DFT results

With r2SCAN+U, we obtain for Ni2HfO5 (R32) a density of 5.37 g/cm³ and an energy above competing phases of 449 meV/atom.
With r²SCAN, we obtain for Cs2Ag2SiF12 (C2/m) an energy of formation of -2.4 eV/atom.
With GGA-PBEsol, we obtain for the (111) surface plane of Cr4Tc2NiAl2B6 (#65) (no spin) a work function of 5.0 eV.
Calculations on Ba2FeCrO5 (#46) with r2SCAN+U yield a volume of 16 Å³/atom.
Calculations on CdAlGeAs3 (#17) with r2SCAN+rVV10 yield a density of 5.00 g/cm³, an energy above competing phases of 12 meV/atom and a cohesive energy of 3.33 eV/atom.
Calculations on ZnSb (P63/mmc) with r2SCAN+rVV10 yield a net moment of 0.0 μB/atom.
With r2SCAN+rVV10, we obtain for Ga2Sn2O3 (#147) a volume of 18 Å³/atom.
Calculations on the (0001) surface of Ru3Rh (P63/mmc) with GGA-PBEsol yield a work function of 5.2 eV.